Computed values

Compound & Space group & Method & Cell volume per atom [Å3/atom] \\
\hline
Cs$_{2}$SrCeCl$_{6}$ & R$\bar{3}$m & r2SCAN meta-GGA & 36.9 \\
Mn$_{2}$Ga$_{2}$S$_{5}$ & P$\bar{3}$m1 & r2SCAN meta-GGA & 20.3 \\
CrTaF$_{7}$ & C2/c & r2SCAN+U & 17.1 \\
Cs$_{4}$BeP$_{2}$ & C2/m & r2SCAN+rVV10 & 35.8 \\